First-principles data

Ag2Ga2GeO6 (C2/m); MACE-MPA-0+D3(BJ) (machine-learned potential); volume 13.0 Å³ per atom